Formula  Space group  System  Theory  Theoretical electronic band gap [eV]
Cs4AuH3  Fmmm  Fmm2 order  TASK  3.4
Cd<sub>2</sub>Zn<sub>2</sub>STe<sub>3</sub>  R3m  using the Mg<sub>2</sub>Zn<sub>2</sub>STe<sub>3</sub> cell parameters  HSE06  1.0
Mg<sub>2</sub>SSe  I4<sub>1</sub>/amd  -  HSE06  3.2
Ga<sub>2</sub>BiSbO<sub>8</sub>  Immm  -  SCAN0  2.5
CoNi<sub>5</sub>  P-62m  +2% biaxial (0001) strain at constant perpendicular cell length  r²SCAN  0.0
SeF<sub>6</sub>  Im-3m  P = 6 GPa  GW (G0W0 from HSE06)  10.6
C<sub>14</sub>H<sub>4</sub>S<sub>12</sub>  P-1  -3% biaxial (001) strain at constant perpendicular cell length  r²SCAN  1.1
LuSe5  Cmcm  -3% biaxial strain in the (010) plane  TM  0.0